DFT results

gas-phase dissociative electron attachment e⁻ + AlEtCl → AlCl + C2H5⁻ by B2GP-PLYP-D3(BJ)//ωB97X-D3(BJ) (remark: not checked against measurements) -> thermochemical threshold energy at 0 K 1.56 eV
gas-phase dissociative ionization e⁻ + ZnCp → Zn + Cp⁺ + 2 e⁻ by ωB97M-V//ωB97X-D3(BJ) (remark: not checked against measurements; unsure, as CCSD(T) disagrees) -> thermochemical threshold energy at 0 K 8.97 eV
electron-induced heterolytic cleavage SiH3(OH) → SiH2(OH)⁺ + H⁻ in the gas phase by B2GP-PLYP-D3(BJ)//ωB97X-D3(BJ) (remark: not checked against measurements) -> thermochemical threshold energy at 0 K 10.58 eV
allyl cation formation by electron impact in the gas phase (e + Li(C3H5) → C3H5⁺ + Li + 2e) by ωB97M-V//ωB97X-D3(BJ) (remark: not checked against measurements) -> thermochemical threshold energy at 0 K 10.23 eV
gas-phase ion-pair formation e⁻ + SnMe3Cl → SnMe3⁺ + Cl⁻ + e⁻ by PBE0-D3(BJ)//ωB97X-D3(BJ) (remark: not checked against measurements) -> thermochemical threshold energy at 0 K 7.00 eV
gas-phase dissociative ionization e⁻ + Ni(OH)(acac) → Ni(acac) + OH⁺ + 2 e⁻, acac: acetylacetonato by PBE0-D3(BJ)//ωB97X-D3(BJ) (remark: not checked against measurements) -> thermochemical threshold energy at 0 K 16.47 eV
gas-phase dissociative ionization e⁻ + AlMeI2 → AlMeI⁺ + I + 2 e⁻ by CCSD(T)//ωB97X-D3(BJ) (remark: not checked against measurements) -> thermochemical threshold energy at 0 K 10.21 eV
gas-phase dissociative ionization e⁻ + Rh(C5Me5)(CO) → Rh(C5Me5)⁺ + CO + 2 e⁻ by ωB97M-V//ωB97X-D3(BJ) (remark: not checked against measurements; a ground state's spin is unsure) -> thermochemical threshold energy at 0 K 7.45 eV
dissociative electron capture by gaseous LaI2(OH) to form the LaI2⁻ anion and neutral OH by PBE0-D3(BJ)//ωB97X-D3(BJ) (remark: not checked against measurements) -> thermochemical threshold energy at 0 K 3.93 eV
gas-phase ion-pair formation e⁻ + InCl2(SMe) → InCl(SMe)⁺ + Cl⁻ + e⁻ by CCSD(T)//ωB97X-D3(BJ) (remark: not checked against measurements) -> thermochemical threshold energy at 0 K 7.66 eV
gas-phase electron–GeH3Br collision process yielding the GeH2Br⁺ fragment ion, a neutral H atom and 2 free electrons by r²SCAN-D4//ωB97X-D3(BJ) (remark: not checked against measurements) -> thermochemical threshold energy at 0 K 11.33 eV
gas-phase ion-pair formation e⁻ + SnMe(SiH3) → SnMe⁺ + SiH3⁻ + e⁻ by B2GP-PLYP-D3(BJ)//ωB97X-D3(BJ) (remark: not checked against measurements) -> thermochemical threshold energy at 0 K 7.68 eV